Formula  Symmetry  Method  Result
L12 NbZn3  -  DFT-PBEsol  D_calc 8.23 g/cm3; energy relative to competing phases -30 meV per atom; DOS at the Fermi level 0.33 per eV per atom
orthorhombic SrY2S4  Pnma, orthorhombic  DFT-r2SCAN  bulk modulus K 63 GPa